PBEsol gives AsB4P2Sb in P-4m2, no. 115 an elastic stiffness coefficient c13 of 74.43 GPa, an elastic stiffness coefficient c33 of 281.9 GPa, an elastic stiffness coefficient c44 of 142.2 GPa, a Poisson's ratio νH in the Hill approximation of 0.161, a Vickers hardness HV from an empirical formula of 18.93 GPa and a longitudinal sound speed in the polycrystalline material of 8.175 km s⁻¹.
r2SCAN predicts that Ga2Li2STe3 in C2, no. 5 has a D_calc of 4.333 g/cm^3, a mean distance to the closest neighbouring atom of 2.463 Å, a unit-cell parameter a of 12.77 Å, a b lattice parameter of 6.258 Å, a unit-cell parameter c of 6.104 Å and a lattice angle β of the conventional cell of 116.7 °.